Computed values

NiPtGeSi (space group Pm) by PBEsol (remark: doubtful: it includes the strain energy of another functional's geometry) → E_form -0.52 eV atom⁻¹
GdY₂N₃ (space group P3̄m1), (112̄0) facet, film thickness 3.4 Å by PBEsol → electron affinity (EA) 1.87 eV
SnGe₅ (space group Imm2), +1.6% biaxial strain in the (100) plane ({110} of the parent cubic lattice) by LDA → density of electronic states g(E) within roughly 0.4 eV on either side of the Fermi level 0.079 states/eV per atom
In₃AlGa₂P₃As₃ (space group Cm), (010) facet, film thickness 18.3 Å by PBEsol → mean NN distance 2.445 Å, slab thickness d between the centres of the outermost atoms 17.27 Å, shortest interatomic contact 2.351 Å